Simulation summary

[DFT (r2SCAN)] one In interstitial in carbon-doped oxide (SiCOH) with a methyl-to-Si ratio of 1/3, charge state q = +1, lowest-energy site per supercell, averaged over supercells (remark: this method missed its lab check; the glass is a bond-switching model): NN distance around In = 2.61 Å